Calculated properties

GFN1-xTB (tight binding) gives rhombohedral ScGa3O6 [R32] an isotropic aggregate V_S of 2.531 km/s and a Debye temperature Θ_D from the average sound velocity of 392.7 K.
PET-OMAD-S (machine-learned potential) predicts that trigonal ordered Mg0.25Zn0.75Se [P3m1] (+1.5% (0001) biaxial strain) has an E(ε) − E(0) of 3.541 meV/atom and a mean in-plane stress (negative in compression) of 1.577 GPa.
DFT (LDA) gives LuNbO4 [P-4m2] a calculated minimum vertical band gap of 1.942 eV.
revTPSS gives 2H-SnS2 (+2.25% shear deformation between [11-20] and [0001]) (remark: doubtful: it includes the strain energy of another functional's geometry) an E(ε) − E(0) of 0.448 meV/atom.
rSCAN gives an ultrathin sheet of ordered GeS1.5Se0.5 a calculated band-gap energy of 0.40 eV.
DFT-PBEsol predicts that orthorhombic ordered Sn0.5Si0.5O2 [Cmmm] (+0.5% (010) biaxial strain) has a unit cell dimension a of 6.307 Å, a b of 6.430 Å, a c lattice constant of 2.971 Å, a mass density of 5.810 g/cc, an average nearest-neighbor distance of 1.847 Å and a smallest first-neighbour distance of oxygen of 1.770 Å.
revPBE predicts that TaSnSe4 [P2/m] (remark: doubtful: it includes the strain energy of another functional's geometry) has a ΔE_f of -0.48 eV/atom.
DFT-r2SCAN predicts that tetragonal ordered Zr0.25Ti0.75O2 [P-4m2] (remark: doubtful: it includes the strain energy of another functional's geometry) has a ΔE_f of -3.43 eV/atom.
DFT-PBEsol predicts that TiO2-II [Pbcn] (remark: without LO-TO splitting) has a highest optical phonon frequency at Γ of 804 cm⁻¹. Experimentally, TiO2 (rutile, P42/mnm) has a highest zone-centre phonon of 826 cm⁻¹ (B2g, highest Raman-active mode).
DFT-PBEsol predicts that LaPd2As2 [I4/mmm] has an atomic volume of 19.0 A^3/atom.
DFT-PBEsol gives hexagonal BiGaNi3Y [P-6m2] a mean density of states in a window of roughly ±0.2 eV centred on E_F of 0.861 states/eV per atom.
DFT-PBEsol predicts that Ga5AlN6 [Cm] (+1.6% biaxial strain in the (001) plane) has a maximum first-shell Al–neighbour separation r_max of 1.920 Å and a strain along the (001) plane normal of -1.214 %.